DFT results

Q: What does DFT (r2SCAN) give for NbNi2 (space group No. 139)?
A: The shear modulus is 72.4 GPa, the Young's modulus E is 196 GPa, the Poisson's ratio is 0.35, the ρ is 8.96 g/cc, the bulk modulus is 217 GPa and the universal anisotropic index is 1.9.

Task: estimate the DFT (r2SCAN) result for TaNiPdPt (space group I-4m2).
Answer: shear modulus 109 GPa, Young's modulus E 285 GPa, Poisson's ratio 0.31, ρ 15.7 g/cc, bulk modulus 255 GPa and universal anisotropic index 0.66

Q: What does r²SCAN+SOC give for CoRh5Ga4 (space group P4/mmm)?
A: The orbital moment μ_L of Co for spins parallel to the c axis is 0.099 μB and the m_orb(Co) for M ∥ a is 0.088 μB.

Task: estimate the DFT (r2SCAN) result for W2AlSi3 (space group No. 99).
Answer: interband imaginary permittivity ε″ at 3 eV 17 and interband imaginary permittivity ε″ at 5 eV 25

Task: estimate the hybrid DFT (HSE06) result for Li4Fe2WTeO12 (space group No. 1).
Answer: calculated E_g (with SOC) 1.46 eV

Task: estimate the r²SCAN shifted to the HSE06 gap result for perovskite potassium trifluoromagnesate (space group No. 221).
Answer: photon energy hν at the 10 per micron onset of direct absorption 10.37 eV, direct optical absorption coefficient α at λ = 589 nm 0.00 per μm and theoretical maximum power conversion efficiency of a 0.5 μm thick solar cell from direct absorption 0.0 %

Q: What does DFT (r2SCAN) give for Al4SnS7 (space group No. 7)?
A: The single-crystal elastic constant C44 is 19.7 GPa, the single-crystal elastic constant C55 is 13.0 GPa, the single-crystal elastic constant C66 is 15.9 GPa, the single-crystal elastic constant C15 is -0.1 GPa, the single-crystal elastic constant C25 is -1.0 GPa and the single-crystal elastic constant C35 is -4.8 GPa.

Q: What does r²SCAN+rVV10 give for Cs6AlAs3 (space group No. 11)?
A: The density-of-states mass of conduction electrons is 0.35 m_e, the effective conduction band density of states (300 K) is 5.2e+18 per cm³, the gap to the next-higher conduction band is 0.44 eV, the hole eff. mass is 1.8 m_e, the DOS effective mass m*_DOS (holes) is 1.9 m_e and the effective density of states for holes at room temperature is 6.7e+19 per cm³.